- MgHg2Cd2Se5 in I-4m2, interstitial Cl: the study of a defect (r2SCAN+rVV10, against HSE06's band edges) mid-gap defect formation energy in the most favourable chemical-potential limit 1.82 eV, energy to form the interstitial from its elemental reservoir at a mid-gap Fermi level -0.09 eV
- chalcopyrite MgGeSb<sub>2</sub>, nickel substituting for germanium: the study of a defect (r2SCAN+rVV10, against HSE06's band edges) mid-gap defect formation energy in the most favourable chemical-potential limit 1.75 eV
- MgBeSe<sub>2</sub> in I-42d, tin substituting for selenium: the study of a defect (r2SCAN, against HSE06's band edges) mid-gap defect formation energy in the most favourable chemical-potential limit 3.08 eV
- TiSnSe<sub>3</sub> in Pnma, gallium substituting for titanium: the study of a defect (r2SCAN, against HSE06's band edges) mid-gap defect formation energy in the most favourable chemical-potential limit 0.63 eV
- SiTeS in P21/c, V on Si's site: the study of a defect (r2SCAN+rVV10, against HSE06's band edges) mid-gap defect formation energy in the most favourable chemical-potential limit 1.42 eV
- zincblende BP, iron substituting for boron: the study of a defect (r2SCAN, against HSE06's band edges) mid-gap defect formation energy in the most favourable chemical-potential limit 2.86 eV
- Ca2Hf3O8 in C2/m, interstitial Ag: the study of a defect (r2SCAN, against HSE06's band edges) mid-gap defect formation energy in the most favourable chemical-potential limit 2.32 eV, energy to form the interstitial from its elemental reservoir at a mid-gap Fermi level 2.32 eV
- Bi2Te3 in C2/m, interstitial H: the study of a defect (r2SCAN+rVV10, against HSE06's band edges) mid-gap defect formation energy in the most favourable chemical-potential limit 0.96 eV
- MgCd<sub>3</sub>S<sub>4</sub> in P-43m, thallium substituting for cadmium: the study of a defect (r2SCAN+rVV10, against HSE06's band edges, with one trapped carrier's self-interaction removed) mid-gap defect formation energy in the most favourable chemical-potential limit 0.21 eV
- Sc<sub>2</sub>Ge<sub>2</sub>O<sub>7</sub> in Fd-3m, silver interstitial: the study of a defect (r2SCAN, against HSE06's band edges) mid-gap defect formation energy in the most favourable chemical-potential limit 6.08 eV, energy to form the interstitial from its elemental reservoir at a mid-gap Fermi level 6.08 eV
- MgCdSe<sub>2</sub> in P-4m2, silver substituting for cadmium: the study of a defect (r2SCAN+rVV10, against HSE06's band edges, with one trapped carrier's self-interaction removed) mid-gap defect formation energy in the most favourable chemical-potential limit 0.64 eV
- Zr3N4 in Pnma, Tl on Zr's site: the study of a defect (r2SCAN, against HSE06's band edges) mid-gap defect formation energy in the most favourable chemical-potential limit 4.64 eV
- In6MoO12 in R-3, Pd on In's site: the study of a defect (r2SCAN, against HSE06's band edges) mid-gap defect formation energy in the most favourable chemical-potential limit 0.54 eV
- CdZn<sub>3</sub>Se<sub>4</sub> in P-43m, magnesium interstitial: the study of a defect (r2SCAN, against HSE06's band edges) mid-gap defect formation energy in the most favourable chemical-potential limit 1.15 eV, energy to form the interstitial from its elemental reservoir at a mid-gap Fermi level -0.27 eV
- hexagonal CdTe, silver substituting for cadmium: the study of a defect (r2SCAN+rVV10, against HSE06's band edges) mid-gap defect formation energy in the most favourable chemical-potential limit 0.27 eV
- CdZnSi<sub>2</sub>P<sub>4</sub> in I-4, copper substituting for zinc: the study of a defect (r2SCAN, against HSE06's band edges) mid-gap defect formation energy in the most favourable chemical-potential limit 0.16 eV, mid-gap defect formation energy minimised over sites and allowed chemical potentials 0.16 eV
- Bi<sub>4</sub>As<sub>2</sub>S<sub>3</sub> in P-3m1, arsenic self-interstitial: the study of a defect (r2SCAN+rVV10, against HSE06's band edges) mid-gap defect formation energy in the most favourable chemical-potential limit 0.03 eV, energy to form the interstitial from its elemental reservoir at a mid-gap Fermi level 0.03 eV
- MgBeSn<sub>2</sub>As<sub>4</sub> in I-4, titanium substituting for tin: the study of a defect (r2SCAN+rVV10, against HSE06's band edges) mid-gap defect formation energy in the most favourable chemical-potential limit 1.43 eV, mid-gap defect formation energy minimised over sites and allowed chemical potentials 1.43 eV
- Sr<sub>4</sub>HfO<sub>6</sub> in R-3c, selenium interstitial: the study of a defect (r2SCAN, against HSE06's band edges) mid-gap defect formation energy in the most favourable chemical-potential limit 2.94 eV, energy to form the interstitial from its elemental reservoir at a mid-gap Fermi level 2.30 eV
- ZnBeGe<sub>2</sub>N<sub>4</sub> in I-4, molybdenum substituting for germanium: the study of a defect (r2SCAN, against HSE06's band edges) mid-gap defect formation energy in the most favourable chemical-potential limit 1.68 eV, mid-gap defect formation energy minimised over sites and allowed chemical potentials 1.48 eV
- Hf2ON2 in P1, interstitial Li: the study of a defect (r2SCAN, against HSE06's band edges) mid-gap defect formation energy in the most favourable chemical-potential limit 1.16 eV, energy to form the interstitial from its elemental reservoir at a mid-gap Fermi level -0.30 eV
- Ga2SiS in I-42d, Cu on Ga's site: the study of a defect (r2SCAN, against HSE06's band edges) mid-gap defect formation energy in the most favourable chemical-potential limit 1.41 eV
- SrNb<sub>8</sub>O<sub>14</sub> in Pbam, fluorine interstitial: the study of a defect (r2SCAN, against HSE06's band edges) mid-gap defect formation energy in the most favourable chemical-potential limit 1.93 eV, energy to form the interstitial from its elemental reservoir at a mid-gap Fermi level -2.27 eV
- InAl<sub>3</sub>As<sub>4</sub> in P-43m, iron substituting for aluminum: the study of a defect (r2SCAN, against HSE06's band edges) mid-gap defect formation energy in the most favourable chemical-potential limit 0.91 eV